Computed values

Crystal; System; Functional; Remark; Adsorption energy penalty vs. the clean surface (positive = weaker binding) [eV]
Ru(dmbd)(CO)3 adsorbed on Ru(0001) precovered with 1.3 dmbd per nm²; 1.59 nm² cell, dmbd: 2,3-dimethylbutadiene; r2SCAN+rVV10//rev-vdW-DF2; "the same calculation in rev-vdW-DF2 missed its lab check on clean surfaces; a ligand is bound by another atom than usual; an adsorbed state may be short-lived"; 0.07
MoCl5 adsorbed on Mo(321) precovered with 10.8 H per nm²; 1.11 nm² cell; rev-vdW-DF2; "this method missed its lab check on clean surfaces; the layer rearranges into a higher form than its reference, and a lower one may exist; it may split as it lands; an adsorbed state may be short-lived"; 2.09
Rh(CH3C(O)CHC(CH2)O)(C2H4)2 adsorbed on Rh(111) precovered with 23.5 B per nm²; 1.57 nm² of surface per periodic cell; optB88-vdW//rev-vdW-DF2; "the same calculation in rev-vdW-DF2 missed its lab check on clean surfaces; the surface itself rearranges; the layer rearranges into a lower form than its reference; the search may have missed a lower arrangement of the layer; it binds differently on the clean surface"; -1.26
OH adsorbed on Ir(111) precovered with 1.9 (EtCp) per nm²; 1.61 nm² cell; optB88-vdW//rev-vdW-DF2; "the same calculation in rev-vdW-DF2 missed its lab check on clean surfaces; the clean surface's cell may differ in width"; -0.10
Ni(tmeda)Cl2 adsorbed on Ni/Si-terminated NiSi(111) precovered with 2.6 Si per nm²; 1.54 nm² cell, tmeda: tetramethylethylenediamine; optB88-vdW//rev-vdW-DF2; "the same calculation in rev-vdW-DF2 missed its lab check on clean surfaces; an adsorbed state may be short-lived; it may split as it lands"; 0.33